Calculated properties

rev-vdW-DF2 run on clean (2 × 1) Ge(001) surface, band of the Ge-P stretch of PH2 bonded to Ge (one mode per cell) at the reacting site after the step PH3(g) → PH2* + H* (at the two atoms of one dimer (bare Ge and bare Ge)), simulation cell of 2.6 nm² (remark: the product may have lower forms) finished: mean length of the stretching bonds = 2.367 Å
LDA run on SrZrO3 perovskite containing 1 strontium vacancy and 1 oxygen vacancy per 8 formula units, cell relaxed to zero stress, most favorable configuration found, in space group Pm, pseudocubic coordinate system with a ≤ b ≤ c (remark: not checked against measurements) finished: lattice constant a = 4.041 Å, lattice constant b = 4.059 Å, lattice constant c = 4.075 Å, volume per formula unit = 66.85 Å³, mean bond angle at the anions that join octahedra = 156.4 degrees, largest deviation of a cell angle from 90° = 0.7 degrees